[PBEsol] Cu2HgSnSTe3 (space group Cm), P = 3 GPa (remark: without LO-TO splitting): ω_max(Γ) = 313 1/cm